Computed values

Sr₂TeSe₂ in #139 was studied in r2SCAN, where its onset of the high-absorption region (α ≥ 10/μm) equals 2.192 eV, its optical reflectance for 589 nm light equals 29.56 %, its real part of the complex refractive index at 589 nm equals 3.338, its k at 589 nm equals 0.368, its real part of the complex refractive index at 193 nm equals 1.728 and its k at 193 nm equals 1.687.